An N atom (bonded to 2 C and Ti; accepting an H bond from O; one of 3 alike) of intact adsorbed Ti(NMe2)4 on a-InGaZnO4 (6.9 OH/nm²) (θ = 0.86 nm⁻²) was studied in PBEsol ΔSCF on r²SCAN+rVV10 geometries (remark: not checked against measurements; one small patch, and a learned potential made the glass; the surface is metastable, as it has a lower form), where its core-level N 1s binding-energy shift (relative to N bonded to 2 C and Ti in gaseous Ti(NMe2)4) equals -0.38 eV. Within r²SCAN+rVV10, a 5-atom Ir cluster on the bare m-HfO2(-111) surface (most favorable adsorption geometry found, cluster unreacted with the surface) (remark: this method missed its lab check) is found to have an energy per atom relative to the bulk metal of 2.49 eV and a binding energy per atom against free atoms (positive if bound) of 5.08 eV. Within PBEsol ΔSCF on r²SCAN+rVV10 geometries, an O atom (in C6H18HfMgN3O; bonded to Hf and Mg; accepting an H bond from O) of the adsorbed product of the step Mg-O-H* + Hf(NMe2)4 → Mg-O-Hf(NMe2)3* + HNMe2 (earlier: MgCp2 binds at O-H and loses Cp as CpH, then H2O replaces the grafted group's Cp with OH, releasing CpH) on (101) surface of α-cristobalite SiO2 with a single-silanol density of 4.9 nm⁻² (θ = 0.61 nm⁻²) (remark: its lab check passed, but had no case like this; the product may have lower forms) is found to have a core-level O 1s binding energy (from the vacuum level of the adsorbate-free surface, calibrated to one measured line) of 535.49 eV and a core-level O 1s binding-energy shift (relative to the substrate's own line) of -2.45 eV. Within transition-state theory on ωB97M(2)//PBE0-D3(BJ) with Lindemann falloff, the gas-phase reaction cyclo[CH2CHCHCH2CHCHCHCH] → cyclo[CHCHCHCHCHCHCHCH] + H2 (remark: the same calculation in ωB97M-V missed its lab check on main-group rates) is found to have a log10 of the rate constant in s⁻¹ (300 °C, in 100 Pa of N2) of -14.7.